Calculated properties

Crystal, Space group, Method, Result
Pt₃Y₃Zn, "Cmcm, No. 63", r2SCAN meta-GGA, states at the Fermi level 0.61 per eV per atom
C₁₁H₉Cl₂N₃O₅, "P1̄, No. 2", r2SCAN+rVV10, nearest neighbours (C–Cl) 1.72 Å
CeCs₃F₉K₂, "P3̄m1, No. 164", r2SCAN meta-GGA, mean Bader charge (Cs) 0.91 e; mean Bader charge (K) 0.88 e; mean Bader charge (Ce) 2.61 e; mean Bader charge (F) -0.79 e
Ag₄Ca₄Sr₃, "Immm, No. 71", r2SCAN meta-GGA, elastic constant (C11) 34.2 GPa; elastic constant (C12) 21.7 GPa; elastic constant (C13) 24.8 GPa; elastic constant (C22) 39.2 GPa; elastic constant (C23) 18.5 GPa; elastic constant (C33) 39.0 GPa